First-principles data

We ran DFT (r2SCAN) on Sc$_7$Zr$_3$Si$_6$ (Amm2) and found that its energy of formation is -0.82 eV per atom. When SrZnAsP (Imm2) is calculated with r2SCAN+rVV10, the energy of formation is -0.85 eV per atom. We ran r2SCAN+rVV10 on Ti$_2$CN (R$\bar{3}$m) and found that its energy of formation is -1.56 eV per atom. We ran DFT (r2SCAN) on NaClO$_3$ (R3) and found that its energy of formation is -0.70 eV per atom. When NaClO3 (P213) is measured, the formation enthalpy is -365.8 kJ/mol, or -0.7583 eV/atom (298 K). We ran DFT-PBEsol on CsScO$_2$ (R3m) and found that its energy of formation is -2.63 eV per atom. We ran DFT (r2SCAN) on Hg8Sb3O4F15 (P-1) and found that its energy of formation is -1.67 eV per atom. When SrAu2Al2 (I4/mmm) is calculated with DFT (r2SCAN), the energy of formation is -0.61 eV per atom. We ran DFT-PBEsol on Sr2Ge2TeO9 (I222) and found that its energy of formation is -1.98 eV per atom. When Li$_2$MgPdO$_3$ (Pmmm) is calculated with DFT (r2SCAN), the energy of formation is -1.89 eV per atom. When SrTiSi$_2$O$_7$·3H$_2$O (P1) is calculated with DFT (r2SCAN), the energy of formation is -2.20 eV per atom. When HoCoSi$_2$ (Cmcm) is calculated with DFT (r2SCAN), the energy of formation is -0.75 eV per atom. We ran DFT-PBEsol on YFe$_2$SiC (Cmcm) and found that its energy of formation is -0.61 eV per atom. When Co$_4$As$_3$P$_9$ (R3) is calculated with DFT (r2SCAN), the energy of formation is -0.43 eV per atom. When LiLaAu$_2$P$_2$ (P$\bar{3}$m1) is calculated with DFT (r2SCAN), the energy of formation is -0.89 eV per atom. We ran DFT (r2SCAN) on LaMg$_2$Si$_2$H (P4/mmm) and found that its energy of formation is -0.51 eV per atom. We ran r2SCAN+rVV10 on CsFe2P2 (I4/mmm) and found that its energy of formation is -0.49 eV per atom. When MgAgAl (Pnma) is calculated with DFT (r2SCAN), the energy of formation is -0.13 eV per atom. We ran r2SCAN+rVV10 on Pr$_3$NbSb$_5$ (P6$_3$/mcm) and found that its energy of formation is -0.99 eV per atom. When LaAgF$_4$ (P2$_1$/m) is calculated with DFT (r2SCAN), the energy of formation is -3.35 eV per atom. When AuSi (Cmcm) is calculated with DFT (r2SCAN), the energy of formation is 0.23 eV per atom. When K2Au (I4/mmm) is calculated with r2SCAN+rVV10, the energy of formation is -0.16 eV per atom. When Zn$_2$GeSe$_4$ (I$\bar{4}$2m) is calculated with optB86b-vdW, the energy of formation is -0.48 eV per atom. When AgC$_4$N$_3$ (P2$_1$/m) is calculated with r2SCAN+D4, the energy of formation is 0.51 eV per atom. We ran DFT (r2SCAN) on RbNaMg$_2$F$_6$ (R3) and found that its energy of formation is -3.49 eV per atom.